DFT results

monoclinic MnTl2Cs2Cl6 [C2/m] by r2SCAN+U+rVV10 → ⟨q_Bader⟩(Cs) 0.86 e, ⟨q_Bader⟩(Tl) 0.72 e, ⟨q_Bader⟩(Mn) 1.46 e, ⟨q_Bader⟩(Cl) -0.77 e
orthorhombic AuPdRhPu [Pmmm] by r2SCAN → ⟨q_Bader⟩(Pu) 1.41 e, ⟨q_Bader⟩(Rh) -0.46 e, ⟨q_Bader⟩(Pd) -0.37 e, ⟨q_Bader⟩(Au) -0.58 e
BaRh2P2 [C2/c] by r2SCAN → ⟨q_Bader⟩(Ba) 1.32 e, ⟨q_Bader⟩(Rh) -0.32 e, ⟨q_Bader⟩(P) -0.34 e
monoclinic CsSeO2F [P2_1/m] by r2SCAN+rVV10 → ⟨q_Bader⟩(Cs) 0.91 e, ⟨q_Bader⟩(Se) 2.06 e, ⟨q_Bader⟩(O) -1.14 e, ⟨q_Bader⟩(F) -0.70 e
NpCoGe2 [Cmcm] by r2SCAN → ⟨q_Bader⟩(Np) 1.46 e, ⟨q_Bader⟩(Co) -0.48 e, ⟨q_Bader⟩(Ge) -0.49 e
rhombohedral NbZr3Se8 [R-3m] by r2SCAN+rVV10 → ⟨q_Bader⟩(Zr) 1.99 e, ⟨q_Bader⟩(Nb) 1.72 e, ⟨q_Bader⟩(Se) -0.96 e
Sc5ZrRu6 [Immm] by r2SCAN → ⟨q_Bader⟩(Sc) 1.49 e, ⟨q_Bader⟩(Zr) 1.46 e, ⟨q_Bader⟩(Ru) -1.49 e
monoclinic C10H10Cl2N2Pd [C2/c] by r2SCAN+rVV10 → ⟨q_Bader⟩(N) -1.28 e, ⟨q_Bader⟩(H) 0.10 e, ⟨q_Bader⟩(Pd) 0.75 e, ⟨q_Bader⟩(C) 0.19 e, ⟨q_Bader⟩(Cl) -0.57 e